La₃ScGe₃ [#161] was studied in r2SCAN, where its mass density equals 5.93 g/cm^3, its energy above the convex hull of competing phases equals 69 meV/atom, its cohesive energy equals 4.82 eV atom⁻¹ and its electronic density of states at the Fermi level N(E_F) equals 0.03 per eV per atom.